First-principles data

r2SCAN run on MgO2Zn (No. 115), biaxially strained by -0.75% in the (001) plane finished: volume = 12 Å³/atom